{"compound": "amorphous In-Ga-Zn-O (In:Ga:Zn = 4:2:3)", "system": "32 In atoms, defect-free, quenched sample 4", "method": "r²SCAN", "remark": "not checked against measurements; a learned potential made the glass", "standard deviation over atoms of the initial-state In 1s shift [eV]": 0.28, "lowest initial-state In 1s binding-energy shift (relative to their mean) [eV]": -0.56, "highest initial-state In 1s binding-energy shift (relative to their mean) [eV]": 0.67}
{"compound": "2H-molybdenum disulfide", "space_group": "P63/mmc, No. 194", "system": "Ta_i center", "method": "r²SCAN+rVV10", "remark": "this charge state isn't settled", "distance from the Ta atom to its nearest neighbour, S (charge +1) [Å]": 2.46, "distance from the Ta atom to its nearest neighbour, S (charge 0) [Å]": 2.25}
{"compound": "a-HfO2 (6.7 OH/nm²)", "system": "tetrakis(dimethylamido)hafnium adsorbed on a full inhibitor layer of butylphosphonic acid (bound by BuPO3H2 + OH* → PC4H10O3* + H2O; 3.3 per nm²), less one molecule per cell,, 1.19 nm² cell", "method": "r²SCAN+rVV10", "remark": "one patch of a glass that a learned potential made", "shortest distance from the molecule's N to an inhibitor's H [Å]": 1.78, "height of the precursor's Hf above the undisturbed layer's top heavy atom [Å]": -0.7, "net Bader charge of the adsorbed molecule [e]": 0.08}
{"compound": "(101)-oriented alpha-cristobalite SiO2 with 4.9 surface NH2 sites per nm²", "system": "band of the umbrella of CH3 bonded to C (3 modes per cell) at the reacting site after the step N-H* + Hf(NEtMe)4 → N-Hf(NEtMe)3* + HNEtMe, 1.6 nm² cell", "method": "rev-vdW-DF2", "remark": "not checked against measurements; one of several forms of this termination; the product may have lower forms", "infrared intensity (per cell, field normal to the surface) [km/mol]": 2.7}
{"compound": "diamond cubic silicon", "system": "F_i–Zn_Si, charge +1, spin 1, about Cs symmetry, nucleus: Si with 4 Si at 2.36 to 2.37 Å, 3.69 Å from the atom with the most spin, mean of 6 alike", "method": "HSE06", "remark": "the ground state is unsure; not fully relaxed; sensitive to the k-mesh; the isotropic part lacks core polarization", "isotropic ²⁹Si hyperfine coupling a [MHz]": -4.18, "axial ²⁹Si hyperfine coupling b (A∥ = a + 2b) [MHz]": -2.00}
{"compound": "yttrium-doped tetragonal HfO2 (space group P42/nmc) with Y on 6.25% of its cation sites and compensating vacancies on 1.56% of its O sites", "system": "clamped to the polar phase's (111) plane at -2% biaxial strain, in its own lowest orientation, one quasi-random Hf30Y2O63 cell", "method": "GGA-PBEsol", "remark": "not checked against measurements; the tetragonal cell is distorted, and is tetragonal only on average", "shortest edge of the pseudocubic cell [Å]": 5.068, "middle edge of the pseudocubic cell [Å]": 5.087, "longest edge of the pseudocubic cell [Å]": 5.205}
{"compound": "gas-phase dissociative ionization e⁻ + CuCp(OH) → Cu(OH) + Cp⁺ + 2 e⁻", "method": "ωB97M-V//ωB97X-D3(BJ)", "remark": "not checked against measurements; the double hybrid and the other functionals disagree", "thermochemical threshold energy at 0 K [eV]": 10.38}
{"compound": "gas-phase reaction RuCp2 → Ru(cyclo[CCHCHCHCH])Cp + H", "method": "CCSD(T)//PBE0-D3(BJ)", "remark": "not checked against measurements", "reaction enthalpy at 298 K [kJ/mol]": 480.1}
{"compound": "gaseous VO(OiPr)3⁺", "system": "doublet, cation of: triisopropoxooxovanadium", "method": "ωB97X-D3(BJ)", "Hirshfeld charge on the V atom [e]": 0.63, "Hirshfeld charge on the lone O on the central V [e]": -0.26, "least positive Hirshfeld charge on one isopropoxo ligand [e]": 0.08, "most positive Hirshfeld charge on one isopropoxo ligand [e]": 0.46, "Hirshfeld spin population on the V atom": -0.03, "Hirshfeld spin population on the lone O on the central V": 0.03}
{"compound": "wurtzite gallium nitride", "space_group": "P63mc, No. 186", "system": "Ga_i center, in its lowest form at each charge", "method": "r²SCAN", "remark": "not checked against measurements", "lowest principal value of the elastic dipole (positive if it expands the crystal) (charge +1, Fermi level at the valence band top) [eV]": 15.0, "middle principal value of the elastic dipole (positive if it expands the crystal) (charge +1, Fermi level at the valence band top) [eV]": 21.9, "highest principal value of the elastic dipole (positive if it expands the crystal) (charge +1, Fermi level at the valence band top) [eV]": 37.1}
{"compound": "amorphous ternary oxide containing indium and gallium in a mole ratio of 1 to 1", "system": "Ga atom (bonded to 5 O at 1.88 to 2.07 Å), defect-free, quenched sample 1", "method": "r²SCAN with semicore states", "remark": "such values missed their lab check; a learned potential made the glass", "quadrupole coupling C_Q of ⁷¹Ga [MHz]": 17.5}
{"compound": "gas-phase dissociation RuCpH(CO)2 → RuCpH(CO) + CO", "method": "B2GP-PLYP-D3(BJ)//ωB97X-D3(BJ)", "remark": "not checked against measurements", "bond dissociation energy at 0 K [eV]": 2.68}